DFT results

DFT-r2SCAN run on BiLiRh in P4/nmm, tetragonal finished: bulk modulus B = 51 GPa
r2SCAN+rVV10 run on Hg₂S₃Zn in Cmc2₁, orthorhombic finished: magnetic moment per atom = 0.00 μ_B/atom
DFT-HSE06 run on Cu₃Hg₂In₃Te₈ in P4̄, tetragonal finished: theoretical energy gap = 0.73 eV
DFT-r2SCAN run on MgNiO₄Sn in Imma, orthorhombic finished: ΔE_f = -1.99 eV/atom
DFT-r2SCAN run on AlCuS₄Zn₂ in I4̄2m, tetragonal, (1 0 1) surface plane finished: ΔE_ads of undissociated H₂ at the r²SCAN level = -0.11 eV
r2SCAN, from the Fermi surface run on Ni₃RuSc₂ in P6₃/mmc, hexagonal finished: mean intraband plasma frequency = 3.19 eV
DFT-r2SCAN run on Zr3ZnN in Cmcm finished: ⟨γ⟩_Wulff = 1.916 J/m^2, relative area of the most exposed facet family in the Wulff construction = 26 %, ECS flatness = 1.14, elongation of the Wulff shape = 1, Wulff crystal sphericity = 0.95, formation energy ΔE_f for a 5 nm crystallite = -0.753 eV/atom
r2SCAN+rVV10 run on As₄Se₃ in Pnma, orthorhombic finished: ΔE_f = -0.08 eV/atom
DFT-r2SCAN run on GaBF4 in I-42m finished: V/N = 15.4 Å^3/atom
DFT-r2SCAN run on La18Mn8AuSb36 in C2 finished: ΔE_f = -0.92 eV/atom
QSGW with the vertex run on orthorhombic Cl₂Pb finished: quasiparticle band gap from QSGW including vertex corrections = 6.06 eV, minimum direct band gap from QSGW with vertex corrections = 6.22 eV; vs lab value: band gap 4.86 eV (orthorhombic, 5 K, from n=1 and n=2 excitons, assumed hydrogenic, exciton series), band gap 4.88 eV (orthorhombic, 298 K)
DFT-HSE06 run on LaSbS3 in P21/c finished: theoretical energy gap = 2.26 eV
DFT-r2SCAN run on La2RhZn in P21/m, neutral La vacancy, La-rich finished: defect formation energy = 1.59 eV
DFT-r2SCAN run on HfO₆Pb₂Zr in Cm, monoclinic finished: D_calc = 8.93 g/cm³, energy relative to the most stable decomposition products = 33 meV atom⁻¹, cohesive energy E_c = 6.20 eV/atom
r2SCAN+rVV10 run on BrClPt in R3̄m, rhombohedral finished: V/N = 25.1 Å^3/atom
r2SCAN+rVV10 run on Au₃Pd in I4/mmm, tetragonal finished: V/N = 16.5 Å^3/atom